At the DFT-r2SCAN level, tetragonal Nb3Sb (I-42m) shows a bulk modulus of 169 GPa.
At the DFT-HSE06 level, monoclinic Cu2HgIn2S5 (Cm) shows a computed band gap of 0.8 eV.
According to r2SCAN+rVV10, monoclinic Ag8S8Sb7W (Cm) has a density of 5.71 g/cm³, an energy above competing phases of 284 meV/atom and a cohesive energy of 3.21 eV/atom.
At the r2SCAN+rVV10 level, monoclinic C2F5LaN4Sr3 (Cm) shows a net magnetic moment of 0.0 μB/atom.
At the r2SCAN+rVV10 level, monoclinic Cd7Sb16Zr (C2) shows a computed band gap of 0.0 eV.
At the DFT-r2SCAN level, the (0001) surface of Fe3InSn2 (P6/mmm) shows a work function of 4.8 eV.
At the DFT-r2SCAN level, rhombohedral Fe53Rh (R32) shows a density of 7.70 g/cm³, an energy above competing phases of 149 meV/atom, a cohesive energy of 4.54 eV/atom and a states at Fermi level of 0.70 per eV per atom.
At the DFT-r2SCAN level, monoclinic Ag2S3Si (P21/c) shows a density of 4.38 g/cm³, an energy above competing phases of 3 meV/atom and a cohesive energy of 3.68 eV/atom. Experimentally, Ag2S3Si (P21/c) has a density of 4.3988 g/cm³ (monoclinic, calculated from X-ray cell).
At the DFT-r2SCAN level, an isolated Sb solute atom in tetragonal FeGe5Mn2 (P-4n2) shows a heat of solution of Sb of 0.79 eV, a heat of solution of Sb at saturation of 0.93 eV and a change of volume by one atom of Sb of 13.1 Å³.
At the DFT-HSE06 level, monoclinic La24O60PbTi11 (Pm) shows a computed band gap of 4.0 eV.
According to r2SCAN+rVV10, orthorhombic BN3Zr4 (Cmcm) has a bulk modulus of 240 GPa.
At the DFT-r2SCAN level, tetragonal CoNd2RuSi2 (P-4m2) (remark: 4f moments left out) shows a net magnetic moment of 0.0 μB/atom.
At the the study of adsorption in HSE06 (starting from r2SCAN's structures) level, the (111) facet of cubic NPt2Zr4 (Fd-3m) shows an adsorption energy of H by HSE06 of -1.117 eV.
At the the study of a defect in HSE06 (with r2SCAN's lattice and size correction) level, As on Al's site in LaAl3O6 (C2/c) shows a defect's donor level by HSE06, below the conduction-band bottom of 3.56 eV and a defect's deepest level by HSE06, from the nearer band edge of 2.15 eV.
At the DFT-PBEsol level, Ta2Ni3Rh3 (Pmmm) shows a bulk modulus of 266 GPa.
At the G0W0 from r2SCAN (with r2SCAN's spin-orbit coupling added) level, monoclinic AsBe2P3Sn2 (C2) shows a computed least direct gap by G0W0 with spin-orbit coupling of 1.73 eV and a computed excess of the least direct gap over the band gap by G0W0 with spin-orbit coupling of 0.10 eV.
According to r2SCAN+U, tetragonal Cr8F48Hf7Sn (I4/mmm) has a volume of 17 Å³/atom.
At the r2SCAN+U, scaled to measurement level, tetragonal Ca3Cs4F10 (I4/mmm) shows an energy of Mn²⁺'s emission from r2SCAN+U of 2.15 eV.
According to r2SCAN+rVV10, hexagonal In6PtSr (P-6m2) has a formation energy of -0.3 eV/atom.
At the DFT-r2SCAN level, orthorhombic B6V5 (Cmmm) (nonmagnetic calculation) shows a volume of 9 Å³/atom.
At the HSE06+D3 level, rhombohedral Li2Pb2S3 (R-3m) shows a volume of 21 Å³/atom.
According to DFT-HSE06, rhombohedral F6InP (R-3m) has a computed least direct gap of 6.01 eV.
At the DFT-r2SCAN level, rhombohedral NSc3Zn (R-3c) shows a density of 4.25 g/cm³, an energy above competing phases of -54 meV/atom, a cohesive energy of 4.77 eV/atom and a states at Fermi level of 0.09 per eV per atom.
According to RPBE, the (10-11) facet of rhombohedral Os3Te8 (R-3) has an adsorption energy of OH by RPBE of 0.45 eV, an adsorption energy of OOH by RPBE of 3.42 eV and an adsorption energy of OH less that of OOH by RPBE of -2.972 eV.